Calculated properties

Q: What does DFT (r2SCAN) give for Mg migration by the vacancy mechanism in RuTi (Pm-3m) (on Ru's site, paired with a vacancy of Ru)?
A: The Bader charge of Mg (in the lowest state) is 1.51 e, the magnetic moment of Mg (in the lowest state) is 0 μB, the relaxation volume (in the lowest state) is 0.9 Å³, the shortest Mg-Ti distance (in the lowest state) is 2.70 Å and the shortest Mg-Ru distance (in the lowest state) is 3.03 Å.

Q: What does DD-r2SCAN give for the Fe$_{Ti}$ defect in rutile (titanium(IV) oxide) (total spin moment of 5 μB in the -1 charge state and 4 μB in the -2 charge state) (remark: depends on the cell's size)?
A: The mass-weighted displacement ΔQ between the charge states (-1/-2) is 2.18 amu^½ Å and the largest displacement of an atom between the charge states (-1/-2) is 0.10 Å.

Task: estimate the rev-vdW-DF2//r2SCAN+rVV10 result for the reaction SnH3* → SnH2* + H* (decomposition of an adsorbed fragment; the group's H moves to a surface Si atom that is three or more bonds from its site, and its Sn atom bonds to a surface Si atom that is two bonds from its site) at the two atoms of one dimer (Si-SnH3 and Si-H) on otherwise uncovered silicon (001) surface with 2×1 periodicity (surface supercell of 2.36 nm²) (remark: not checked against measurements).
Answer: reaction energy (to the product, at the best site found) -1.27 eV

Task: estimate the r2SCAN+rVV10 result for the reaction H* + H* → H2(g) (recombinative desorption) at neighbouring atoms of two dimers in one row (Ge-H and Ge-H) on otherwise clean 2×1-reconstructed Ge(001) with the first atom's dimer partner replaced by one Ga atom (surface supercell of 2.56 nm²).
Answer: H-H distance at the transition state (a bond that the reaction forms) 0.96 Å, Ge-H distance at the transition state (a bond that the reaction breaks, shorter of two) 1.90 Å, Ge-H distance at the transition state (a bond that the reaction breaks, longer of two) 1.91 Å and lower bound on the transition state's imaginary frequency 372 cm-1